{"compound": "InGaO3", "space_group": "R3c", "system": "-1.5% biaxial strain in the (0001) plane", "method": "GGA-PBEsol", "lowest optical phonon at the zone centre (negative if imaginary) [cm⁻¹]": 136.3, "mean electronic relative permittivity": 4.668, "long-wavelength refractive index (mean over directions)": 2.160}
{"compound": "Ge3N4", "space_group": "P31c", "method": "PET-OMat-S (machine-learned potential)", "lowest optical phonon at the zone centre (negative if imaginary) [cm⁻¹]": 108.4}